CuRuZrSc (space group P4/nmm, no. 129), compare: mixture by RPBE against the same mixture relaxed again => energy in RPBE above the mixture of its competing phases 49 meV per atom
NbPS (space group Immm, no. 71), compare: mixture by RPBE against the same mixture relaxed again => energy in RPBE above the mixture of its competing phases 76 meV per atom
Ru3ErSi2 (space group Imma, no. 74), compare: mixture by RPBE against the same mixture => energy in RPBE above the mixture of its competing phases 82 meV per atom
Au3CuTa8 (space group Pmmm, no. 47), compare: mixture by RPBE against the same mixture relaxed again => energy in RPBE above the mixture of its competing phases 30 meV per atom
Ti2NiCuBa4O12 (space group Cm, no. 8), compare: mixture by RPBE against the same mixture relaxed again => energy in RPBE above the mixture of its competing phases 53 meV per atom
AuCu5CsP2 (space group P4/mmm, no. 123), compare: mixture by RPBE against the same mixture relaxed again => energy in RPBE above the mixture of its competing phases 18 meV per atom
Ti2GaSnC (space group R3m), compare: mixture by RPBE against the same mixture relaxed again => energy in RPBE above the mixture of its competing phases 54 meV per atom
Sc2Y2SrSi2S (space group P4/nmm, no. 129), compare: mixture by RPBE against the same mixture relaxed again => energy in RPBE above the mixture of its competing phases 29 meV per atom
AuCu5La2Ba2 (space group P-3m1, no. 164), compare: mixture by RPBE against the same mixture relaxed again => energy in RPBE above the mixture of its competing phases 34 meV per atom
SnRu2Sc4Ba (space group Cmcm, no. 63), compare: mixture by RPBE against the same mixture relaxed again => energy in RPBE above the mixture of its competing phases 7 meV per atom
SnSO4 (space group Pnma, no. 62), compare: mixture by RPBE against the same mixture relaxed again => energy in RPBE above the mixture of its competing phases -62 meV per atom
epsilon-CoSi, compare: mixture by RPBE against the same mixture relaxed again => energy in RPBE above the mixture of its competing phases -128 meV per atom